Simulation summary

Task: estimate the r2SCAN+rVV10 result for an unsupported 5-cation-layer ZrO$_2$ (-111) slab cleaved from the monoclinic P21/c phase (with 5 adsorbed H$_2$O per face in a 44 Å² surface unit cell) (remark: not checked against measurements).
Answer: surface stress along the cell's 6.76 Å edge (positive if tensile) 0.93 N/m, surface stress perpendicular to the cell's 6.76 Å edge (positive if tensile) 0.95 N/m and magnitude of the shear surface stress along the cell's 6.76 Å edge 0.13 N/m

Task: estimate the r²SCAN result for Al-for-Ir substitution at the Σ5 (310)[001] symmetric tilt grain boundary in IrAl of CsCl type (substituting on the most open Ir site, one antisite atom per 0.85 nm²) (remark: not checked against measurements).
Answer: segregation energy from a substitutional site in bulk IrAl (negative if bound) -1.30 eV

Q: What does HSE06 on r2SCAN geometries give for Al-substituted 4H-SiC (P63mc, 6.25% of Si atoms replaced, dopant density 3.0×10²¹ cm⁻³) (neutral dopants periodically arranged on hexagonal sites (4 C neighbors, symmetry 3m), undoped lattice constants from r2SCAN, SOC omitted) (remark: this method missed its lab check; another form is close in energy, and other methods may prefer it)?
A: The optical effective mass (undoped host with as many holes in rigid bands) is 1.09 m_e and the unscreened plasma energy (undoped host with as many holes in rigid bands) is 1.96 eV.

Task: estimate the ωB97M(2)//PBE0-D3(BJ) result for the gas-phase reaction [In(NEt2)3]2 → 2 In(NEt2)3 (remark: not checked against measurements).
Answer: dissociation enthalpy at 298 K 185.5 kJ/mol

Q: What does r2SCAN-D4//ωB97X-D3(BJ) give for the gas-phase dissociative ionization e⁻ + SiH2Ph → SiHPh + H⁺ + 2 e⁻ (remark: not checked against measurements)?
A: The thermochemical threshold energy at 0 K is 16.65 eV.

Task: estimate the HSE06 on r2SCAN+rVV10 geometries result for a freestanding (001)-oriented HfO$_2$ thin film 8 cation layers thick, cut from the ferroelectric orthorhombic Pca2_1 phase (spontaneous polarization along c, positive termination takes up 1 OH⁻ and negative termination 1 H⁺, both per 26 Å²) (remark: not checked against measurements; rough, as the bare film leaves this phase).
Answer: energy change from the bare film (per pair of charges put on the faces, taking up H2O, negative if favorable) -0.063 eV

Task: estimate the r²SCAN result for decohesion between adjacent (210) planes in Al (No. 225) (cleaved between atomic layers spaced 0.89 Å apart).
Answer: density of broken bonds 56.2 per nm² and longitudinal elastic stiffness along the plane's normal 150 GPa

Task: estimate the HSE06 on r2SCAN geometries result for an O atom (bonded to 1 In and 3 Zn; 2.65 Å from the defect) at an O vacancy holding one H (charge -1; as H on metal; the missing O was bonded to 1 In and 3 Zn; nearest metals Zn at 1.7 Å, Zn at 1.9 Å, Zn at 2.6 Å, In at 3.1 Å and Ga at 3.3 Å) in amorphous form of InGaZnO$_4$ (remark: such values missed their lab check; a learned potential made the glass; metals trap two of the electrons, and in HSE06 such forms are almost never as stable as charge +1).
Answer: quadrupole coupling C_Q of ¹⁷O -1.70 MHz

Q: What does r²SCAN give for Zn on Sc's site in L12 Al3Sc (Pm-3m) (remark: not checked against measurements)?
A: The relaxation volume is -1.1 Å³, the slope of the formation energy with tensile biaxial strain in the (001) plane is 11 meV/% and the slope of the formation energy with tensile strain under uniaxial stress along [100] is 4 meV/%.

Q: What does r2SCAN+rVV10 give for the reaction RuCpEt(CO)2 → Ru(C5H5)Et(CO)* + CO* (RuCpEt(CO)2 = dicarbonyl(cyclopentadienyl)(ethyl)ruthenium) on clean molybdenum (110) surface (cell footprint 1.12 nm²) (remark: not checked against measurements)?
A: The reaction energy (from the separated reactants to the adsorbed products) is -4.75 eV.

Task: estimate the HSE06 result for O interstitial in a TiN(001)/amorphous SiO$_2$/TiN(001) stack with 1.7 additional O per nm² (in the electrode, 2.2 Å from interface 1, 8.6×10¹³ cm⁻²) (remark: one site in one model; the defect moves or rebonds away from this site; not checked against measurements).
Answer: formation energy at the electrode's Fermi level (against O2 molecules) -1.57 eV

Q: What does ωB97M-V/SMD//B3LYP-D4 with 12 explicit outer waters give for [Ti(C$_2$H$_5$NO$_2$)(OH)$_3$(H$_2$O)$_2$]⁺ in aqueous solution (octahedral, singlet, ligand bound by 1 carboxyl O, protonated at amine N; ligand, in any protonation state: glycinate)?
A: The total intrinsic atomic orbital charge on the outer waters is 0.34 e.